r2SCAN+D3(BJ) predicts that monoclinic In2AlGaP3As (space group Cm, #8) (remark: doubtful: it includes the strain energy of another functional's geometry) has a mixing energy relative to In2Ga2P3As and In2Al2P3As in the Cm structure of 2.553 meV per atom.